At the a collision-limit estimate on ωB97M-V//PBE0-D3(BJ) level, the gas-phase reaction SnMe3(CH2Ph) → SnMe3 + CH2Ph (remark: not checked against measurements) shows an upper limit of log10 k∞ (k∞ in s⁻¹) at 200 °C of -7.8, an upper limit of log10 k∞ (k∞ in s⁻¹) at 300 °C of -3.1 and an upper limit of log10 k∞ (k∞ in s⁻¹) at 400 °C of 0.3.
According to transition-state theory on rev-vdW-DF2//r²SCAN+rVV10, the reaction Ru(chd)(CO)3 → Ru(chd)(CO)2* + CO (Ru(chd)(CO)3 = tricarbonyl(1,3-cyclohexadiene)ruthenium) at a full inhibitor layer of butanal (bound by butanal → C4H8O*; 0.9 per nm²) on amorphous Si3N4 with 4.3 NH2 and 4.3 NH per nm² (1.16 nm² cell, gas at 10 Pa) (remark: not checked against measurements; an unconfirmed saddle; its edge-sharing tetrahedra may be unusually reactive; one patch of a glass that a learned potential made; the slab has a lower form; with estimated vibrations) has a log10 of the net turnover frequency in s⁻¹ at 150 °C, neglecting competing reactions of -11.9, a log10 of the net turnover frequency in s⁻¹ at 250 °C, neglecting competing reactions of -9.8 and a log10 of the net turnover frequency in s⁻¹ at 350 °C, neglecting competing reactions of -8.4.